Calculated properties

crystal	symmetry	system	functional	remark	result
MnSn	P6/mmm	-	r2SCAN	-	density of states within about 0.2 eV of the Fermi energy 0.497 states/eV per atom; electron spin polarization in an energy window around E_F -12.16 %; largest atomic spin magnetic moment 2.828 μ_B
RbCrS₂	R3m	+2% equibiaxial strain in (10-10)	HSE06	-	calculated bandgap energy 2.28 eV
La2SiO5	I41/amd	-	PET-MAD-S 1.6 (machine-learned potential)	-	volume per atom 17.1 A^3/atom
L12 VPd₃	-	-	rev-vdW-DF2	-	total magnetic moment per atom 0.30 μB per atom
YSc₂In₂N₅	I4/mmm	-	r2SCAN	-	volume per atom 12.6 A^3/atom
CuHg₂GaSe₂S₂	P1	-	HISS	-	m_e* 0.11 mₑ
ordered Sn₀.₅Ge₀.₂₅Si₀.₂₅	P3m1	-	HSE06	-	Debye temperature derived from elastic moduli 290.2 K
Mg₂ZnO₃	I4/mmm	uniaxial strain ε = -1.6% along [001]	HSE06	-	calculated smallest valence-to-conduction band gap at the same k-point 5.270 eV
MgCaO2	R-3m	-2.4% biaxial strain in the (0001) plane	EV93	-	mean clamped-ion dielectric constant 3.483; long-wavelength refractive index n_∞ averaged over polarisation directions 1.866; double refraction (n_e − n_o) 0.018
GaAl₃N₃As	P3m1	-	BEEF-vdW	-	lowest Γ-point phonon frequency excluding acoustic modes (imaginary reported as negative) 68.93 cm^-1
SrVP₂O₈	C2/m	-	HSE06	-	volume per atom 12.8 A^3/atom
Ba3CaO4	Cmmm	on the lattice of Sr3CaO4	B3LYP	-	calculated bandgap energy 2.77 eV
Sr₂MgNSb	P4/mmm	-	HSE06	-	calculated bandgap energy 0.00 eV
Nb₂RuCu	Cmmm	-	SevenNet-0 (machine-learned potential)	without LO-TO splitting	highest optical phonon frequency at Γ 215 cm^-1
PtCuAg₂	P4mm	-	EAM (force field)	doubtful: it relaxed to a cell whose proportions differ from the given one's by over 8%	lowest Γ-point phonon frequency excluding acoustic modes (imaginary reported as negative) 74.74 cm^-1
PbLaLiSeTe₂	Cmcm	-	PBEsol	-	hole effective mass m_h* harmonically averaged over directions 0.652 mₑ